Computed values

r2SCAN + harmonic transition-state theory gives migration of the helium interstitial in ZrN (Fm-3m, no. 225) (remark: not checked against measurements; most of the impurity would be trapped at vacancies, so a measured diffusivity would be lower) a log10 of the diffusion coefficient in m²/s at 100 °C of -20.4, a log10 of the diffusion coefficient in m²/s at 400 °C of -14.1, a log10 of the diffusion coefficient in m²/s at 800 °C of -11.1, an Arrhenius activation energy E_a of diffusion at 400 °C of 1.05 eV and a log₁₀[D₀/(m² s⁻¹)] at 400 °C of -6.2.